Simulation summary

MgB [P6$_{3}$/mmc] | r2SCAN meta-GGA | mean atomic volume 13.2 Å³ per atom